Calculated properties

formula	system	method	remark	result
freestanding ($\bar{1}$11)-oriented monoclinic Hf$_{0.5}$Zr$_{0.5}$O$_2$ (P21/c) thin film with a thickness of 8 cation layers	4 H$_2$O adsorbed on each side of the slab per 44 Å² cell, alternating Hf and Zr cation planes	r2SCAN+rVV10	not checked against measurements; some molecules are loosely bound and turn easily; sensitive to the arrangement of H	average bond length d$_{avg}$ of O coordinated to 3 metal atoms at the surface with lower E$_{vac}$ 2.13 Å; mean net Bader charge of O with 3 nearest-neighbor cations at the face with the lower E$_{vac}$ -1.32 e; average bond length d$_{avg}$ of O coordinated to 4 metal atoms at the surface with lower E$_{vac}$ 2.18 Å; mean net Bader charge of O with 4 nearest-neighbor cations at the face with the lower E$_{vac}$ -1.35 e; average bond length of OH bonded to 1 cation on the surface with the lower vacuum level 2.14 Å; ⟨q$_{Bader}$⟩ for OH coordinated by 1 cation on the lower-E$_{vac}$ surface -0.69 e
a free-standing (211) film of 5 cation layers cut from antipolar orthorhombic (Pbca) ZrO2	indexed on a 10.1 × 5.3 × 5.1 Å cell, with 4 H2O taken up on each face per 91 Å² cell	r2SCAN+rVV10	not checked against measurements	average bond length of 3-fold coordinated surface O 2.16 Å; Bader partial charge averaged over surface oxygen atoms bridging 3 cations -1.32 e; average bond length of 4-fold coordinated surface O 2.19 Å; Bader partial charge averaged over surface oxygen atoms bridging 4 cations -1.34 e; mean cation–OH bond distance for 1-fold coordinated OH at the surface 2.09 Å; average Bader charge of surface OH bonded to 1 cation -0.68 e
(111) slab in vacuum with 2 cation layers cut from bulk rhombohedral HfO$_2$ (space group R3)	5.1 × 5.1 × 5.1 Å cell setting, bare surfaces identified by the as-cleaved polarization direction	r2SCAN+rVV10	not checked against measurements; the film left that phase as it relaxed, and what it became depends on the search	avg. O bond length (O CN = 3, positive polar face) 2.20 Å; avg. Bader charge of O (CN = 3, +P surface) -1.35 e; avg. O bond length (O CN = 4, positive polar face) 2.16 Å; avg. Bader charge of O (CN = 4, +P surface) -1.33 e
a free-standing (100) film of 6 cation layers cut from β (C2/m) Ga2O3	indexed on a 12.2 × 3.0 × 5.8 Å cell, 2×1 cell, bare	r2SCAN+rVV10	not checked against measurements	average bond length of 3-fold coordinated surface O 1.95 Å; Bader partial charge averaged over surface oxygen atoms bridging 3 cations -1.27 e
a free-standing (10-10) film of 6 cation layers cut from wurtzite (P63mc) ZnO	2×1 cell, with 2 H2O taken up on each face per 34 Å² cell	r2SCAN+rVV10	not checked against measurements	average bond length of 3-fold coordinated surface O 1.93 Å; Bader partial charge averaged over surface oxygen atoms bridging 3 cations -1.26 e; average bond length of 4-fold coordinated surface O 1.98 Å; Bader partial charge averaged over surface oxygen atoms bridging 4 cations -1.27 e; mean cation–OH bond distance for 1-fold coordinated OH at the surface 1.93 Å; average Bader charge of surface OH bonded to 1 cation -0.68 e
a free-standing (0001) film of 8 cation layers cut from α (corundum, R-3c) Al2O3	indexed on a 4.8 × 4.8 × 13.0 Å cell, with 1 H2O taken up on each face per 20 Å² cell	r2SCAN+rVV10	not checked against measurements	average bond length of 3-fold coordinated surface O 1.80 Å; Bader partial charge averaged over surface oxygen atoms bridging 3 cations -1.66 e; mean cation–OH bond distance for 1-fold coordinated OH at the surface 1.70 Å; average Bader charge of surface OH bonded to 1 cation -0.82 e; avg. M–OH bond length (surface OH, bound to 3 cations) 1.95 Å; average Bader charge of surface OH bonded to 3 cations -0.87 e
unsupported ultrathin film of rutile-phase TiO$_2$ (P42/mnm) consisting of 4 cation planes parallel to (110)	2×1 slab, coverage of 2 HCl per 38 Å² on each face	r2SCAN+rVV10	not checked against measurements	average bond length of 3-fold coordinated surface O 1.96 Å; Bader partial charge averaged over surface oxygen atoms bridging 3 cations -1.18 e; mean cation–H$_2$O bond distance for 1-fold coordinated H$_2$O at the surface 2.08 Å; average Bader charge of surface H$_2$O bonded to 1 cation 0.03 e